Compound, Symmetry, Method, Formation enthalpy [eV/atom]
O12 Pu1 Ta3 Tl2, "R3̄m, no. 166", r2SCAN+U, -2.57
RbCeCoF6, Imma, r2SCAN+U, -3.39
Ge1 Ti3, "I4̄, no. 82", r2SCAN, -0.49
Br6 Pa1 Tl2, "P2₁/c, no. 14", r2SCAN+rVV10, -1.40
Ac3NiGa2O9, P-3m1, r2SCAN+U, -2.84
Ba1 Sn2 Sr1, "Cmcm, no. 63", r2SCAN, -0.80
Ca2 Ga1 Pt2, "C2/c, no. 15", r2SCAN, -1.05
Li3 O12 Rb1 Ta4, "Im3̄, no. 204", r2SCAN, -2.86
Au1 Pd1 Pt1 Te4, "Imma, no. 74", r2SCAN+rVV10, -0.27
Cs3 F3 O3 Te1, "R3, no. 146", r2SCAN, -2.14
Ag1 Cr1 Hf1 S4, "Cm, no. 8", r2SCAN, -1.17
Ba3 Ga1 Sr1, "C2/m, no. 12", r2SCAN, -0.17
Au1 Ba2 C1 Ir1, "P4/mmm, no. 123", r2SCAN, -0.43
Cl2 Cu2 O4 Sr3, "I4/mmm, no. 139", r2SCAN, -2.22
Al2 V1 Zn1, "P4/mmm, no. 123", r2SCAN, -0.22
CaIr2Si2, I4/mmm, r2SCAN, -1.02